Computed values

HSE06 gives ScLiK2I2Br4 (#87) (+0.75% isotropic strain within the (110) plane) a theoretical smallest direct gap of 4.141 eV.

HSEsol predicts that Zr2N (#141) (+3% isotropic strain within the (001) plane) (remark: without LO-TO splitting) has a top optical phonon of 567 cm-1.

HSEsol predicts that Sn7C (#215) (shear strain of +1.5% between the [001] and [110] directions) has a density of states within about 0.2 eV of the Fermi level of 0.167 states/eV per atom, an energy relative to the unstrained cell of 0.647 meV/atom and a shear stress of 0.510 GPa.

PBEsol gives ordered Na0.5Li0.5NiO2 (#2) a density of states within about 0.4 eV of the Fermi level of 0.298 states/eV per atom, a shear modulus (Hill average) of 64.87 GPa, a Young's modulus (Hill average) of 165.7 GPa, a highest zone-centre vibration of the computed cell of 591.9 cm⁻¹, a largest spin moment on one atom of 0.762 μB and an energy of mixing from NaNiO2 and LiNiO2 in the P21/c structure of 17.95 meV/atom.

HSE06 gives Cu2Ba2STeSe (#8) (-1% isotropic strain within the (001) plane) a lowest optical phonon at the zone centre (negative if imaginary) of 57.95 cm⁻¹.

r2SCAN+D3(BJ) gives Si3GeS8 (P1) an energy of formation of -0.74 eV/atom.

TASK predicts that RbCl2F (#123) has a theoretical band gap of 3.17 eV.

HSE06 predicts that Ga2Cu2SO3 (#8) (remark: doubtful: it includes the strain energy of another functional's geometry) has an energy of formation of -1.06 eV/atom.

HSE06 predicts that AlNiCuHf (#186) has a theoretical band gap of 0.00 eV.

BEEF-vdW gives Pb3Cd2S3Te2 (R3m) a mean electron mass of 0.21 m_e.

MACE-MPA-0 (machine-learned potential) gives Sn2PtCdO6 (#65) a volume of 13.1 Å³/atom.

PBEsol gives ordered Sn2.5Si1.5Pb (#160) (using the Sn5Ge2Si3 cell parameters) a density of states within about 0.2 eV of the Fermi level of 0.228 states/eV per atom.

LDA gives ordered CdSe0.5Te0.5 (#59) a density of states within about 0.2 eV of the Fermi level of 0.134 states/eV per atom.

MACE-MPA-0 (machine-learned potential) gives Sc3MoSn2N2 (P3m1) a lowest optical phonon at the zone centre (negative if imaginary) of 57.53 cm⁻¹.

PBEsol gives PtPdFr2H4 (#38) a volume of 22.2 Å³/atom.

PET-MAD-S 1.6+D3(BJ) (machine-learned potential) predicts that ordered Hf0.5Zr0.5SSe (#8) (+1% uniaxial deformation along [010]) (remark: without LO-TO splitting) has a top optical phonon of 300 cm-1.

LDA gives ordered Cd0.8Zn0.2Se0.4Te0.6 (#160) (using the Hg4ZnSe2Te3 cell parameters) (remark: doubtful: the gap is so narrow that the bands may be crossed or inverted) a theoretical smallest direct gap of 0.032 eV.

LDA predicts that Li2CN2 (I4/mmm) has a hole mass (harmonic mean over directions) of 1.041 m_e.

HSE06 predicts that ordered In0.5Ga0.5As0.5Sb0.5 (#11) (using the InGaPSb cell parameters) has a theoretical band gap of 0.00 eV.

HSE06+D3 gives O (#136) (remark: doubtful: two programs disagree under rVV10) a volume of 19.1 Å³/atom.

r2SCAN+D3(BJ)-ATM gives VBi2SbO8 (#82) (pressure: 20 GPa) a theoretical smallest direct gap of 2.236 eV.

PBEsol+D3(BJ) predicts that LaNaSe2 (#166) has an energy of formation of -1.72 eV/atom.

TASK gives AlCd2CuS4 (#82) a mean electron mass of 0.25 m_e.

r2SCAN gives K2TeO3 (Cc) a bulk modulus of 26 GPa.

r2SCAN gives ZnMgRb2STe2 (#8) a lowest optical phonon at the zone centre (negative if imaginary) of 53.21 cm⁻¹, a mean electronic relative permittivity of 4.520 and a long-wavelength refractive index (mean over directions) of 2.126.

PBEsol gives SrCuSn (P63/mmc) (on the lattice of SrCuGe) a density of states within about 0.2 eV of the Fermi level of 0.676 states/eV per atom.

PET-OMat-S (machine-learned potential) predicts that BaN6 (#11) has a volume of 17.0 Å³/atom.

HSE06 predicts that SrCaRh2Zn (Imm2) has an energy of formation of -0.46 eV/atom.

r2SCAN+D3(BJ) predicts that LiHgBr3 (C2/m) (-0.5% biaxial strain in the (001) plane) has an energy relative to the unstrained cell of 0.120 meV/atom and a mean in-plane stress, positive in tension of -0.126 GPa.

LDA predicts that Na2CrSnI6 (R3) has a density of states within about 0.2 eV of the Fermi level of 0.343 states/eV per atom, a spin polarisation near the Fermi level of 100 % and a largest spin moment on one atom of 3.568 μB.

r2SCAN predicts that Zn2PdHf (#216) has a lattice constant a of 6.320 Å, a density of 10.94 g/cm³ and a mean distance to the nearest neighbour of 2.737 Å.

rVV10 predicts that ordered Sn0.125Ge0.625Si0.25 (#35) has an energy of formation of 0.07 eV/atom.